| Compound | Space group | Case | Functional | Remark | Result |
|---|---|---|---|---|---|
| CdMg₂Se₄Te₂Zn₃ | Cm, #8 | - | DFT (LDA) | - | calculated band gap 0.89 eV |
| GaRh₂V | P4/mmm, #123 | neutral vacancy on the Ga sublattice, periodic cell with 32 atoms | HSE12s | - | density of states within about 0.4 eV of the Fermi level 0.604 states/eV per atom |
| MgCd2Se3 | Imm2 | neutral Cd vacancy, 30-atom cell | WC | doubtful: the moment doesn't fit the electron count, so bands are partly filled on this k-mesh | net spin moment of the cell 0.759 μB; largest spin moment on one atom 0.338 μB |
| Ni3Ge2 | Pmma | - | DFT-PBEsol | - | volume 12.4 Å³ per atom |
| CoCu₄Ni | R-3m, #166 | (11-20)-oriented surface, film 5.7 angstroms in thickness | DFT-PBEsol | - | work function 4.82 eV |
| Ir₂Si | Pnma, #62 | Ni-on-Si substitution, site fraction 1/8 | MS-B86bl | - | density of states within about 0.4 eV of the Fermi level 0.574 states/eV per atom |
| Hf₄InMgN₂ | P-6m2, #187 | (11-20)-oriented surface, film 4.8 angstroms in thickness | DFT (r2SCAN) | - | work function 3.56 eV |
| AuClRb₂ | R-3m, #166 | Se-on-Cl substitution, site fraction 1/7 | r²SCAN+D4 | - | net spin moment of the cell 1 μB; largest spin moment on one atom 0.813 μB |